compound, space group, theory, result
Ba2 O1 P2 Sr2, I4/mmm, DFT-PBEsol, c13 24.40 GPa; c33 95.27 GPa; c44 21.59 GPa; Poisson's ratio νH in the Hill approximation 0.250; longitudinal wave speed cL in a polycrystal 4.501 km s⁻¹; polycrystalline transverse sound velocity 2.598 km s⁻¹
Be1 Hg1 S2, P-4m2, DFT-PBEsol, c13 65.04 GPa; c33 119.7 GPa; c44 40.17 GPa; Poisson's ratio νH in the Hill approximation 0.321; longitudinal wave speed cL in a polycrystal 4.450 km s⁻¹; polycrystalline transverse sound velocity 2.287 km s⁻¹
YSc3In2N6, P3m1, DFT-PBEsol, c13 98.20 GPa; c33 374.9 GPa; c44 111.1 GPa; Poisson's ratio νH in the Hill approximation 0.235; longitudinal wave speed cL in a polycrystal 7.640 km s⁻¹; polycrystalline transverse sound velocity 4.495 km s⁻¹
Br6 Cd1 Sn1, R-3, hybrid DFT (HSE06), c13 16.07 GPa; c33 47.13 GPa; c44 12.50 GPa; Poisson's ratio νH in the Hill approximation 0.271; longitudinal wave speed cL in a polycrystal 2.694 km s⁻¹; polycrystalline transverse sound velocity 1.511 km s⁻¹
RbAlPH, P63mc, DFT-PBEsol, c13 19.81 GPa; c33 56.77 GPa; c44 25.52 GPa; Poisson's ratio νH in the Hill approximation 0.237; longitudinal wave speed cL in a polycrystal 5.180 km s⁻¹; polycrystalline transverse sound velocity 3.042 km s⁻¹
Ca1 H1 P1 Zn1, R-3m, DFT-PBEsol, c13 29.41 GPa; c33 112.4 GPa; c44 48.44 GPa; Poisson's ratio νH in the Hill approximation 0.197; longitudinal wave speed cL in a polycrystal 6.148 km s⁻¹; polycrystalline transverse sound velocity 3.776 km s⁻¹
BaAs2B2O7, R32, DFT (r2SCAN), c13 57.36 GPa; c33 99.48 GPa; c44 29.69 GPa; Poisson's ratio νH in the Hill approximation 0.283; longitudinal wave speed cL in a polycrystal 5.925 km s⁻¹; polycrystalline transverse sound velocity 3.262 km s⁻¹
Ba1 O3 Sm2, P-3m1, DFT-PBEsol, c13 70.30 GPa; c33 177.9 GPa; c44 66.94 GPa; maximum site-projected spin moment 5.343 μB; Poisson's ratio νH in the Hill approximation 0.254; longitudinal wave speed cL in a polycrystal 4.800 km s⁻¹